Relaxed structures from a DFT study of Be on Zr's site in HfZrO4 (P21)

They can include metastable forms and reference structures, such as a clean host or a free molecule. Learned potentials proposed many of the starting structures, and made any amorphous part.

A periodic cell (BeHf16O64Zr15, charge -2), relaxed in HSE06 with forces of up to 0.16 eV/Å left:
96
Lattice="-0.0046 0 10.5321 10.0993 0 5.2652 -0.0023 10.1551 5.266" pbc="T T T"
O 2.25 0.86 1.909
O 2.906 3.175 3.268
O 5.226 1.258 3.83
O 0.187 6.399 3.848
O 0.13 1.231 3.982
O 0.017 3.938 4.184
O 7.873 0.73 4.535
O 2.883 0.678 4.574
O 2.855 5.785 4.563
Hf 3.824 2.515 5.059
Hf 6.225 0.001 5.446
Hf 1.128 0.055 5.412
Hf 1.139 5.073 5.422
O 7.166 3.224 5.944
O 2.166 3.263 5.955
O 2.206 8.398 6.001
O 9.807 1.198 6.442
O 4.831 1.261 6.456
O 4.856 6.344 6.466
O 4.835 3.809 6.681
O 2.149 0.726 7.187
O 7.192 0.705 7.197
O 2.165 5.805 7.193
O 7.211 5.773 7.193
Zr 6.221 2.529 7.713
Zr 1.169 7.611 7.744
Zr 6.251 7.593 7.744
Zr 1.164 2.557 7.751
Zr 8.976 0.089 8.076
Zr 8.961 5.023 8.059
Zr 3.848 5.083 8.068
Zr 3.865 10.145 8.071
O 7.884 3.248 8.594
O 2.879 3.261 8.612
O 2.871 8.329 8.606
O 7.929 8.352 8.598
O 5.193 1.263 9.094
O 0.156 6.338 9.126
O 5.2 6.344 9.108
O 0.175 1.298 9.153
O 0.224 3.806 9.309
O 5.237 3.811 9.322
O 0.199 8.868 9.315
O 5.232 8.869 9.345
O 2.836 0.746 9.806
O 7.842 0.75 9.807
O 2.834 5.797 9.834
O 7.867 5.876 9.813
Hf 3.892 2.529 10.327
Hf 8.949 2.533 10.335
Hf 3.845 7.604 10.374
Hf 8.921 7.63 10.354
Hf 6.239 5.077 10.699
Hf 1.143 0.063 10.755
Hf 1.137 5.035 10.773
O 2.181 8.363 11.242
O 7.236 8.35 11.242
O 2.225 3.245 11.296
O 7.251 3.294 11.253
O 4.876 1.272 11.717
O 4.86 6.34 11.73
O 9.896 6.356 11.737
O 9.877 1.307 11.811
O 4.881 3.806 11.941
O 9.932 3.824 11.999
O 4.863 8.874 11.967
O 9.939 8.881 11.969
O 7.213 0.722 12.448
O 2.171 5.819 12.466
O 7.219 5.801 12.464
Be 2.171 2.431 12.661
Zr 6.243 2.544 12.998
Zr 6.241 7.622 13.012
Zr 1.155 7.659 12.985
Zr 3.84 5.057 13.319
Zr 8.911 5.072 13.343
Zr 3.831 10.152 13.32
Zr 8.908 0.043 13.356
O 7.922 3.269 13.893
O 2.863 8.328 13.882
O 7.919 8.349 13.878
O 5.207 6.341 14.373
O 5.212 3.804 14.588
O 0.18 8.933 14.6
O 5.213 8.879 14.607
O 7.885 5.822 15.097
Hf 3.849 7.607 15.632
Hf 8.916 7.625 15.617
Hf 8.949 2.558 15.695
Hf 6.212 5.056 15.974
Hf 6.222 10.142 15.965
O 7.228 8.338 16.507
O 9.933 6.412 17.014
O 9.741 3.921 17.062
O 4.872 8.872 17.236
O 9.896 8.933 17.196

A periodic cell (BeHf16O64Zr15, charge -1, net moment 1 μB), relaxed in HSE06:
96
Lattice="-0.0046 0 10.5321 10.0993 0 5.2652 -0.0023 10.1551 5.266" pbc="T T T"
O 2.225 0.892 1.923
O 2.891 3.194 3.272
O 5.195 1.254 3.826
O 0.177 6.372 3.847
O 0.036 1.225 3.96
O 0.022 3.905 4.186
O 7.851 0.744 4.527
O 2.83 0.706 4.563
O 2.844 5.803 4.562
Hf 3.815 2.527 5.062
Hf 6.198 0.003 5.427
Hf 1.141 5.071 5.426
O 7.172 3.232 5.954
O 2.159 3.269 5.962
O 2.235 8.43 6.022
O 9.78 1.168 6.434
O 4.815 1.271 6.459
O 4.859 6.359 6.469
O 4.827 3.823 6.673
O 2.162 0.709 7.213
O 7.154 0.704 7.199
O 2.165 5.812 7.187
O 7.213 5.775 7.192
Zr 6.201 2.559 7.705
Zr 6.254 7.593 7.744
Zr 1.166 2.555 7.751
Zr 1.175 7.604 7.753
Zr 8.955 5.007 8.048
Zr 3.861 -0.001 8.074
Zr 3.844 5.089 8.066
Zr 3.85 10.144 8.054
O 7.867 3.25 8.618
O 2.885 3.254 8.605
O 2.868 8.342 8.612
O 7.923 8.361 8.605
O 0.173 1.29 9.146
O 5.252 1.263 9.12
O 0.159 6.346 9.127
O 5.199 6.351 9.11
O 0.223 3.805 9.305
O 5.233 3.823 9.315
O 0.195 8.891 9.325
O 5.223 8.873 9.342
O 7.988 0.714 9.807
O 2.855 0.75 9.817
O 2.828 5.808 9.826
O 7.861 5.869 9.812
Hf 3.907 2.534 10.326
Hf 8.902 2.605 10.397
Hf 3.852 7.6 10.367
Hf 8.914 7.612 10.35
Hf 1.154 0.057 10.75
Hf 6.22 5.094 10.697
Hf 1.173 10.14 10.748
Hf 1.136 5.034 10.767
O 2.243 3.26 11.284
O 7.222 3.308 11.26
O 2.185 8.356 11.257
O 7.253 8.383 11.254
O 4.879 1.271 11.721
O 4.854 6.346 11.732
O 9.897 6.348 11.737
O 9.911 1.299 11.77
O 4.877 3.81 11.946
O 9.909 3.819 12.001
O 4.859 8.877 11.961
O 9.951 8.852 11.959
O 7.238 0.752 12.427
O 2.172 5.819 12.463
O 7.216 5.81 12.455
Be 2.199 2.463 12.638
Zr 6.225 2.549 13.018
Zr 1.159 7.633 13.016
Zr 6.221 7.612 13.006
Zr 8.881 10.152 13.225
Zr 3.837 5.059 13.323
Zr 8.91 0.035 13.36
Zr 8.904 5.086 13.351
O 7.911 3.282 13.894
O 2.87 8.335 13.889
O 7.915 8.325 13.863
O 5.207 6.339 14.375
O 5.208 3.802 14.592
O 0.181 8.918 14.616
O 5.229 8.883 14.61
O 7.886 5.829 15.1
Hf 3.855 7.612 15.633
Hf 8.933 7.626 15.623
Hf 8.944 2.561 15.681
Hf 6.209 5.065 15.971
Hf 6.245 10.142 15.981
O 7.25 8.353 16.509
O 9.933 6.401 17.013
O 9.751 3.9 17.067
O 4.906 8.898 17.227
O 9.91 8.913 17.231

A periodic cell (BeHf16O64Zr15, charge +4), relaxed in HSE06 with forces of up to 0.29 eV/Å left:
96
Lattice="-0.0046 0 10.5321 10.0993 0 5.2652 -0.0023 10.1551 5.266" pbc="T T T"
O 2.203 0.743 1.932
O 0.867 3.662 2.9
O 2.199 3.252 3.07
Be 1.694 1.567 3.174
O 0.26 1.278 3.839
O 5.166 1.263 3.851
O 0.157 6.367 3.878
O 0.271 3.837 4.175
O 7.83 0.672 4.431
O 2.691 0.969 4.394
Hf 3.879 2.479 5.261
Hf 1.226 5.196 5.565
O 7.281 3.348 5.967
O 2.207 8.428 5.986
O 2.28 3.41 6.136
O 9.847 1.335 6.381
O 4.883 1.251 6.481
O 4.842 6.327 6.45
O 4.894 3.782 6.739
O 2.237 0.833 7.08
O 7.267 0.8 7.106
O 7.164 5.802 7.164
O 2.239 5.933 7.178
Zr 1.073 2.452 7.639
Zr 6.307 2.55 7.718
Zr 6.241 7.626 7.732
Zr 1.198 7.715 7.729
Zr 8.984 0.105 7.995
Zr 3.939 5.176 8.039
Zr 3.916 10.102 8.005
Zr 8.78 5.212 8.147
O 8.056 3.311 8.542
O 7.959 8.268 8.594
O 2.852 8.456 8.667
O 2.585 3.426 8.9
O 0.126 1.285 9.036
O 5.264 1.25 9.068
O 0.171 6.387 9.096
O 5.25 6.352 9.115
O 5.201 3.801 9.295
O 0.166 8.898 9.297
O 5.251 8.881 9.308
O 7.917 0.785 9.747
O 2.847 5.977 9.7
O 2.858 0.785 9.764
O 7.873 5.835 9.828
Hf 8.879 2.485 10.339
O 2.327 3.457 10.323
Hf 4.084 2.388 10.36
Hf 3.89 7.646 10.371
Hf 8.963 7.666 10.393
Hf 1.188 5.267 10.526
Hf 1.158 0.099 10.714
Hf 6.196 5.061 10.719
Hf 1.146 10.096 10.687
Hf 6.223 10.1 10.711
O 7.172 3.237 11.171
O 2.226 8.401 11.264
O 7.256 8.357 11.251
O 4.924 1.172 11.706
O 9.9 1.224 11.701
O 4.828 6.312 11.733
O 9.902 6.389 11.786
O 9.896 3.801 11.944
O 9.937 8.949 11.933
O 4.758 3.722 11.971
O 4.893 8.872 11.956
O 2.176 5.816 12.318
O 7.248 0.721 12.397
O 7.196 5.778 12.429
Zr 6.2 2.468 12.989
Zr 1.19 7.577 13.024
Zr 6.267 7.611 13.021
Zr 3.835 5.149 13.274
Zr 3.852 10.113 13.323
Zr 8.852 5.074 13.366
O 7.79 3.295 13.842
O 2.849 8.348 13.867
O 7.894 8.422 13.891
O 5.195 6.331 14.359
O 4.934 3.791 14.612
O 0.19 8.928 14.599
O 5.203 8.87 14.591
O 10.038 3.891 14.848
O 2.788 5.846 15.002
O 7.81 5.899 15.03
Hf 8.78 2.378 15.553
Hf 3.835 7.621 15.622
Hf 8.89 7.614 15.587
Hf 6.169 5.067 15.918
Hf 6.3 10.076 15.921
O 7.278 8.369 16.534
O 9.829 6.18 17
O 4.887 8.845 17.198
O 9.944 8.808 17.187
Zr 8.899 10.065 18.546

A periodic cell (BeHf16O64Zr15, charge -1, net moment 1 μB), relaxed in HSE06 with forces of up to 0.16 eV/Å left:
96
Lattice="-0.0046 0 10.5321 10.0993 0 5.2652 -0.0023 10.1551 5.266" pbc="T T T"
O 2.182 0.296 1.89
Be 0.781 2.927 3.017
O 2.433 3.293 3.152
O 0.206 1.478 3.739
O 0.19 6.384 3.83
O 5.235 1.269 3.853
O 0.093 3.898 4.176
O 2.884 0.727 4.534
O 2.868 5.746 4.508
Hf 3.884 2.452 5.148
Hf 1.186 0.061 5.379
Hf 1.188 5.117 5.452
O 2.197 3.267 5.883
O 2.123 8.15 5.872
O 7.271 3.301 5.986
O 9.846 1.143 6.354
O 4.858 6.316 6.444
O 4.874 1.256 6.467
O 4.885 3.779 6.723
O 7.244 0.744 7.156
O 2.203 0.767 7.154
O 2.174 5.757 7.204
O 7.208 5.79 7.172
Zr 1.191 2.542 7.743
Zr 1.196 7.634 7.712
Zr 6.236 7.598 7.721
Zr 6.256 2.533 7.752
Zr 9.012 0.101 8.003
Zr 8.932 5.082 8.043
Zr 3.858 10.106 8.039
Zr 3.862 5.078 8.094
O 2.857 3.271 8.627
O 7.893 3.287 8.625
O 2.921 8.238 8.59
O 7.914 8.352 8.594
O 5.249 1.242 9.099
O 0.155 1.304 9.06
O 5.233 6.332 9.107
O 0.163 6.395 9.103
O 5.237 8.865 9.33
O 0.202 8.977 9.284
O 0.175 3.824 9.446
O 5.227 3.8 9.369
O 7.935 0.744 9.791
O 2.834 0.786 9.807
O 2.84 5.818 9.829
O 7.904 5.836 9.808
Hf 3.894 2.528 10.393
Hf 8.913 2.532 10.371
Hf 3.853 7.598 10.368
Hf 8.934 7.615 10.352
Hf 6.258 5.068 10.71
Hf 6.242 10.129 10.687
Hf 1.212 5.023 10.816
O 7.24 8.348 11.224
O 2.19 8.43 11.213
O 7.273 3.289 11.264
O 2.464 3.492 11.367
O 4.868 1.246 11.729
O 9.929 1.282 11.704
O 4.867 6.319 11.719
O 9.902 6.336 11.733
O 9.899 8.839 11.931
O 4.969 3.793 12.023
O 9.96 3.813 12.035
O 4.88 8.878 11.96
O 7.24 0.736 12.409
O 7.253 5.821 12.447
O 2.206 5.97 12.438
Zr 6.263 2.515 13.035
Zr 6.262 7.62 13.007
Zr 1.154 7.681 12.979
Zr 3.812 5.065 13.239
Zr 8.914 0.012 13.313
Zr 3.861 10.148 13.336
Zr 8.925 5.098 13.363
O 7.888 3.314 13.921
O 2.852 8.383 13.87
O 7.927 8.377 13.865
O 5.203 6.314 14.327
O 5.06 3.781 14.616
O 0.157 8.916 14.558
O 5.228 8.866 14.586
O 7.865 0.766 15.027
O 7.866 5.859 15.083
Hf 3.867 7.56 15.591
Hf 8.93 7.646 15.585
Hf 8.956 2.504 15.689
Hf 6.242 10.134 15.941
Hf 6.204 5.048 15.952
Hf 1.185 10.123 15.989
O 7.247 8.355 16.498
O 9.891 6.336 16.998
O 4.865 8.847 17.183
O 9.904 8.908 17.165
O 10.06 3.73 17.429

A periodic cell (BeHf16O64Zr15, charge +1, net moment 1 μB), relaxed in HSE06 with forces of up to 0.17 eV/Å left:
96
Lattice="-0.0046 0 10.5321 10.0993 0 5.2652 -0.0023 10.1551 5.266" pbc="T T T"
O 2.171 0.282 1.928
Be 0.5 2.366 2.296
O 0.123 1.479 3.677
O 5.301 1.284 3.925
O 0.201 6.422 3.866
O 0.042 3.977 4.226
O 2.875 0.826 4.494
O 2.869 5.79 4.515
O 7.967 0.724 4.568
Hf 3.932 2.453 5.274
Hf 1.218 0.055 5.394
Hf 1.175 5.122 5.452
O 2.219 3.303 5.899
O 2.174 8.31 5.941
O 7.184 3.249 5.952
O 9.984 1.302 6.445
O 4.908 1.236 6.535
O 4.868 6.322 6.474
O 4.87 3.786 6.752
O 2.253 0.789 7.147
O 7.271 0.751 7.189
O 2.182 5.821 7.221
O 7.217 5.766 7.183
Zr 1.198 2.562 7.737
Zr 1.198 7.672 7.73
Zr 6.27 2.554 7.775
Zr 6.273 7.571 7.751
Zr 8.972 0.059 8.056
Zr 3.848 5.097 8.111
Zr 8.973 5.071 8.106
Zr 3.978 10.123 8.124
O 7.9 3.295 8.633
O 2.923 8.296 8.633
O 7.932 8.373 8.613
O 2.849 3.285 8.7
O 0.174 1.31 9.069
O 5.213 6.35 9.139
O 5.25 1.267 9.152
O 0.203 6.393 9.155
O 0.224 8.972 9.306
O 0.166 3.834 9.385
O 5.254 3.809 9.355
O 5.256 8.89 9.357
O 2.86 0.75 9.825
O 7.935 0.73 9.833
O 7.88 5.886 9.814
O 2.848 5.787 9.891
Hf 3.969 2.502 10.353
Hf 8.946 2.571 10.362
Hf 3.87 7.612 10.384
Hf 8.948 7.641 10.361
Hf 1.157 0.006 10.646
Hf 6.265 5.09 10.708
Hf 6.296 10.143 10.726
Hf 1.124 5.088 10.759
O 2.219 8.427 11.248
O 2.21 3.193 11.314
O 7.231 3.298 11.263
O 7.259 8.353 11.256
O 9.969 1.29 11.684
O 4.862 1.245 11.784
O 4.883 6.362 11.768
O 9.905 6.376 11.769
O 9.908 8.911 11.907
O 4.819 3.808 11.977
O 9.948 3.822 12.044
O 4.903 8.886 11.975
O 7.238 0.771 12.463
O 2.186 5.81 12.462
O 7.228 5.808 12.472
O 2.118 2.727 12.655
Zr 6.223 2.557 13.012
Zr 1.185 7.648 12.997
Zr 6.292 7.651 13.021
Zr 8.925 0.016 13.303
Zr 3.928 5.219 13.287
Zr 8.927 5.117 13.365
Zr 3.881 10.127 13.357
O 7.844 3.331 13.933
O 2.897 8.327 13.877
O 7.963 8.358 13.896
O 5.264 6.362 14.393
O 0.202 8.923 14.547
O 4.931 3.796 14.586
O 5.25 8.885 14.623
O 7.904 5.845 15.12
Hf 8.918 2.555 15.646
Hf 8.95 7.655 15.628
Hf 3.892 7.599 15.657
Hf 6.227 5.059 15.989
Hf 6.27 10.136 15.987
O 7.272 8.366 16.533
O 9.914 6.359 17.029
O 4.903 8.854 17.242
O 9.942 8.913 17.187
O 9.883 3.75 17.275

A periodic cell (BeHf16O64Zr15, charge +3, net moment 1 μB), relaxed in DD-RSH-CAM with forces of up to 0.19 eV/Å left:
96
Lattice="-0.0046 0 10.5321 10.0993 0 5.2652 -0.0023 10.1551 5.266" pbc="T T T"
Be 0.338 2.41 2.264
O 0.026 1.517 3.579
O 5.291 1.272 3.935
O 0.19 6.421 3.883
O 0.032 3.984 4.246
O 2.806 0.844 4.369
O 7.961 0.733 4.546
Hf 3.916 2.423 5.289
Hf 1.255 0.005 5.439
Hf 1.172 5.132 5.467
O 2.242 3.353 5.918
O 7.179 3.25 5.968
O 2.297 8.588 6.085
O 10.005 1.321 6.385
O 4.922 1.224 6.532
O 4.913 6.298 6.462
O 4.867 3.772 6.757
O 2.279 9.77 6.89
O 2.32 0.847 7.094
O 7.292 0.785 7.172
O 7.243 5.773 7.172
O 2.232 5.948 7.186
Zr 1.212 2.565 7.715
Zr 6.273 2.559 7.775
Zr 6.3 7.523 7.771
Zr 1.156 7.686 7.81
Zr 8.941 0.043 8.04
Zr 3.832 5.096 8.101
Zr 8.967 5.073 8.131
Zr 4.026 10.037 8.182
O 7.878 3.336 8.646
O 7.913 8.391 8.632
O 2.822 3.331 8.731
O 2.913 8.269 8.72
O 0.131 1.31 8.992
O 5.227 1.253 9.145
O 5.19 6.334 9.134
O 0.195 6.403 9.164
O 5.261 3.802 9.341
O 0.222 8.985 9.325
O 0.146 3.835 9.409
O 5.247 8.883 9.383
O 7.9 0.741 9.819
O 2.783 0.841 9.8
O 7.856 5.915 9.802
O 2.824 5.775 9.904
Hf 4.018 2.482 10.304
Hf 8.929 2.551 10.344
Hf 3.871 7.571 10.411
Hf 8.934 7.637 10.378
Hf 1.043 0.081 10.502
Hf 1.074 5.134 10.734
Hf 6.271 5.071 10.704
Hf 6.309 10.152 10.735
O 7.223 3.301 11.282
O 2.258 8.432 11.33
O 7.276 8.384 11.286
O 2.224 3.17 11.416
O 10.008 1.286 11.628
O 4.824 1.224 11.792
O 4.907 6.345 11.782
O 9.932 6.398 11.786
O 9.93 8.917 11.892
O 4.786 3.796 11.973
O 4.915 8.875 12.012
O 9.966 3.832 12.068
O 7.23 0.806 12.453
O 2.028 2.573 12.536
O 2.19 5.783 12.465
O 7.251 5.832 12.455
Zr 6.188 2.552 13.01
Zr 1.192 7.624 13.031
Zr 6.322 7.649 13.013
Zr 3.947 5.244 13.295
Zr 8.91 5.11 13.361
Zr 3.881 10.108 13.355
O 7.789 3.373 13.945
O 7.967 8.373 13.914
O 2.852 8.381 13.983
O 5.275 6.373 14.4
O 0.174 8.912 14.544
O 4.874 3.796 14.588
O 5.265 8.883 14.637
O 2.849 5.887 15.047
O 7.905 5.864 15.117
Hf 8.865 2.564 15.613
Hf 4.01 7.574 15.644
Hf 8.928 7.662 15.652
Hf 6.249 5.035 15.99
Hf 6.276 10.136 16.005
O 7.303 8.407 16.576
O 9.924 6.375 17.041
O 9.972 8.904 17.213
O 9.874 3.759 17.282
O 4.93 8.809 17.268
Zr 8.875 10.144 18.528

A periodic cell (BeHf16O64Zr15, charge +2), relaxed in DD-RSH-CAM with forces of up to 0.15 eV/Å left:
96
Lattice="-0.0046 0 10.5321 10.0993 0 5.2652 -0.0023 10.1551 5.266" pbc="T T T"
Be 0.565 2.443 2.29
O 0.1 1.495 3.628
O 5.306 1.256 3.94
O 0.186 6.424 3.862
O 0.009 3.989 4.249
O 2.825 0.826 4.376
O 7.979 0.725 4.567
Hf 3.911 2.411 5.285
Hf 1.236 0.037 5.416
Hf 1.17 5.125 5.455
O 2.235 3.342 5.904
O 7.184 3.245 5.985
O 2.299 8.576 6.083
O 10.082 1.336 6.42
O 4.912 6.284 6.441
O 4.924 1.212 6.533
O 4.867 3.759 6.773
O 2.291 9.759 6.884
O 2.314 0.857 7.089
O 7.313 0.789 7.172
O 7.243 5.77 7.163
O 2.234 5.943 7.169
Zr 1.207 2.568 7.723
Zr 6.253 2.543 7.801
Zr 6.302 7.516 7.757
Zr 1.155 7.672 7.808
Zr 8.976 0.065 8.046
Zr 3.83 5.093 8.102
Zr 8.967 5.066 8.114
Zr 4.031 10.031 8.179
O 7.908 8.393 8.623
O 2.81 3.336 8.705
O 7.856 3.336 8.66
O 2.916 8.26 8.709
O 0.135 1.314 9.007
O 5.195 6.329 9.118
O 0.176 6.399 9.135
O 5.213 1.241 9.155
O 0.225 8.978 9.32
O 0.129 3.838 9.409
O 5.221 3.789 9.378
O 5.243 8.876 9.39
O 7.907 0.747 9.814
O 2.786 0.822 9.795
O 7.852 5.916 9.795
O 2.819 5.798 9.869
Hf 8.932 2.552 10.343
Hf 3.931 2.498 10.372
Hf 3.859 7.564 10.416
Hf 8.931 7.632 10.369
Hf 1.051 0.082 10.508
Hf 6.27 5.053 10.704
Hf 6.316 10.141 10.742
Hf 1.124 5.076 10.764
O 2.236 3.297 11.335
O 7.253 3.298 11.298
O 7.27 8.368 11.278
O 2.259 8.471 11.313
O 9.989 1.29 11.652
O 4.819 1.212 11.798
O 4.895 6.31 11.763
O 9.936 6.398 11.765
O 9.928 8.921 11.893
O 4.846 3.778 11.999
O 4.92 8.86 12.024
O 9.974 3.836 12.07
O 7.259 5.826 12.449
O 2.211 5.884 12.435
O 7.228 0.79 12.452
O 2.138 2.918 12.716
Zr 6.206 2.54 13.026
Zr 1.184 7.64 13.007
Zr 6.32 7.623 13.017
Zr 3.89 5.166 13.265
Zr 8.912 5.101 13.368
Zr 3.877 10.111 13.358
O 7.965 8.382 13.9
O 7.792 3.367 13.971
O 2.839 8.39 13.985
O 5.235 6.337 14.361
O 0.165 8.918 14.542
O 4.891 3.776 14.617
O 5.264 8.86 14.637
O 2.834 5.863 15.032
O 7.877 5.874 15.102
Hf 4.001 7.546 15.616
Hf 8.929 7.649 15.638
Hf 8.893 2.565 15.663
Hf 6.241 5.009 15.977
Hf 6.264 10.134 15.994
O 7.3 8.399 16.558
O 9.93 6.362 17.024
O 9.96 8.91 17.2
O 9.868 3.756 17.289
O 4.933 8.8 17.262
Zr 8.881 10.15 18.536

A periodic cell (BeHf16O64Zr15), relaxed in DD-RSH-CAM with forces of up to 0.19 eV/Å left:
96
Lattice="-0.0046 0 10.5321 10.0993 0 5.2652 -0.0023 10.1551 5.266" pbc="T T T"
O 2.197 0.156 1.915
Be 0.619 2.401 2.312
O 0.13 1.511 3.665
O 0.179 6.43 3.837
O 5.282 1.273 3.908
O 2.869 0.813 4.505
O 2.855 5.744 4.472
O 7.951 0.743 4.563
Hf 3.933 2.427 5.277
Hf 1.229 0.049 5.407
Hf 1.178 5.121 5.459
O 2.225 3.301 5.895
O 2.119 8.12 5.865
O 7.202 3.263 5.969
O 10.057 1.33 6.448
O 4.872 6.293 6.441
O 4.927 1.213 6.526
O 4.879 3.761 6.773
O 2.273 0.813 7.151
O 7.309 0.778 7.166
O 2.184 5.792 7.228
O 7.22 5.786 7.169
Zr 1.202 2.553 7.747
Zr 1.217 7.676 7.705
Zr 6.276 2.534 7.777
Zr 6.26 7.566 7.756
Zr 8.993 0.084 8.049
Zr 3.84 5.074 8.114
Zr 8.956 5.074 8.099
Zr 3.885 10.084 8.083
O 7.873 3.323 8.646
O 2.923 8.227 8.641
O 7.902 8.401 8.625
O 2.838 3.282 8.714
O 0.157 1.327 9.055
O 5.244 1.252 9.139
O 5.203 6.327 9.112
O 0.178 6.412 9.129
O 0.213 8.994 9.315
O 0.154 3.848 9.404
O 5.235 3.79 9.381
O 5.228 8.867 9.381
O 10.095 4.007 9.52
O 2.861 0.759 9.83
O 7.924 0.752 9.815
O 7.859 5.909 9.799
O 2.838 5.784 9.871
Hf 3.953 2.49 10.374
Hf 8.941 2.567 10.363
Hf 3.862 7.583 10.392
Hf 8.947 7.642 10.36
Hf 6.276 5.067 10.707
Hf 6.285 10.121 10.703
Hf 1.121 5.106 10.758
O 7.264 3.311 11.283
O 7.267 8.361 11.267
O 2.232 8.456 11.252
O 2.263 3.324 11.364
O 9.987 1.297 11.674
O 4.887 6.317 11.745
O 4.876 1.229 11.764
O 9.903 6.369 11.755
O 9.899 8.91 11.921
O 4.866 3.772 12
O 4.92 8.863 12.007
O 9.969 3.821 12.066
O 7.259 0.777 12.45
O 2.204 5.914 12.418
O 7.251 5.826 12.457
O 2.162 3.059 12.776
Zr 6.234 2.521 13.033
Zr 6.296 7.626 13.028
Zr 1.175 7.669 13.005
Zr 3.877 5.153 13.248
Zr 8.932 0.018 13.324
Zr 8.931 5.113 13.358
Zr 3.884 10.118 13.356
O 7.83 3.353 13.949
O 2.879 8.363 13.88
O 7.939 8.399 13.904
O 5.22 6.329 14.341
O 4.928 3.785 14.616
O 0.18 8.935 14.565
O 5.238 8.868 14.635
O 7.873 5.882 15.093
Hf 3.879 7.546 15.623
Hf 8.938 7.664 15.616
Hf 8.935 2.55 15.665
Hf 6.228 5.036 15.973
Hf 1.219 10.116 15.988
Hf 6.268 10.12 15.986
O 7.28 8.377 16.546
O 9.915 6.379 17.015
O 4.896 8.825 17.242
O 9.945 8.923 17.203
O 9.87 3.779 17.269

A periodic cell (BeHf16O64Zr15, charge -1, net moment 1 μB), relaxed in DD-RSH-CAM with forces of up to 0.22 eV/Å left:
96
Lattice="-0.0046 0 10.5321 10.0993 0 5.2652 -0.0023 10.1551 5.266" pbc="T T T"
O 2.226 0.354 1.857
Be 0.738 2.926 3.024
O 2.382 3.304 3.202
O 0.17 1.488 3.713
O 5.222 1.267 3.84
O 0.173 6.376 3.814
O 0.072 3.895 4.196
O 2.874 0.734 4.519
O 2.849 5.765 4.489
Hf 3.887 2.432 5.171
Hf 1.2 0.038 5.38
Hf 1.192 5.103 5.457
O 2.212 3.286 5.888
O 2.141 8.173 5.888
O 7.285 3.31 5.999
O 9.851 1.123 6.335
O 4.873 6.302 6.423
O 4.892 1.238 6.462
O 4.903 3.768 6.748
O 2.233 0.789 7.133
O 7.265 0.761 7.142
O 2.194 5.777 7.186
O 7.227 5.806 7.161
Zr 1.2 2.523 7.748
Zr 1.2 7.614 7.716
Zr 6.241 7.584 7.725
Zr 6.265 2.517 7.759
Zr 9.012 0.091 7.996
Zr 8.927 5.076 8.044
Zr 3.859 10.1 8.037
Zr 3.857 5.064 8.091
O 2.845 3.286 8.622
O 7.869 3.311 8.64
O 2.894 8.275 8.605
O 7.894 8.371 8.607
O 0.133 1.301 9.031
O 5.241 1.227 9.079
O 5.214 6.325 9.084
O 0.123 6.402 9.066
O 5.225 8.858 9.349
O 0.187 8.977 9.303
O 5.21 3.79 9.392
O 0.155 3.824 9.469
O 2.816 0.806 9.777
O 7.907 0.766 9.773
O 2.811 5.848 9.798
O 7.885 5.857 9.793
Hf 3.88 2.515 10.389
Hf 8.904 2.513 10.373
Hf 3.846 7.587 10.362
Hf 8.935 7.605 10.357
Hf 6.263 5.053 10.711
Hf 6.25 10.116 10.685
Hf 1.234 4.998 10.817
O 2.208 8.444 11.233
O 7.263 8.367 11.24
O 7.294 3.309 11.281
O 2.505 3.537 11.339
O 4.889 1.245 11.712
O 9.951 1.271 11.681
O 4.873 6.307 11.698
O 9.914 6.325 11.714
O 9.925 8.828 11.953
O 4.901 8.865 11.98
O 4.994 3.789 12.056
O 9.981 3.804 12.065
O 7.265 0.757 12.39
O 7.269 5.842 12.434
O 2.226 5.985 12.424
Zr 6.269 2.499 13.037
Zr 6.271 7.611 13.013
Zr 1.154 7.662 12.986
Zr 3.823 5.068 13.228
Zr 3.864 10.131 13.329
Zr 8.916 5.085 13.359
O 7.86 3.335 13.941
O 2.833 8.397 13.882
O 7.909 8.399 13.878
O 5.184 6.312 14.301
O 5.029 3.783 14.643
O 0.147 8.908 14.573
O 5.211 8.856 14.606
O 7.849 0.781 15.009
O 7.845 5.878 15.069
Hf 3.861 7.548 15.595
Hf 8.924 7.633 15.587
Hf 8.95 2.488 15.688
Hf 6.243 10.123 15.936
Hf 6.213 5.031 15.951
Hf 1.2 10.114 15.994
O 7.266 8.374 16.516
O 9.904 6.322 16.986
O 4.887 8.841 17.208
O 9.92 8.894 17.187
O 10.079 3.718 17.463
Zr 8.909 10.15 18.575
